Q: What does DFT-r2SCAN give for Ge substituting for As in PtAs in P63/mmc (with 12.5% germanium)?
A: The lattice parameter a is 3.866 Å, the unit cell dimension c is 5.473 Å, the mean dopant-site bond length (CN = 6) is 2.577 Å and the relative variation of the volume per atom is -0.416 %.

Task: estimate the LDA (VWN) result for MnBi2Se2Te2 in R-3m (remark: doubtful: the gap is so narrow that the bands may be inverted).
Answer: average electron effective mass 0.86 m_0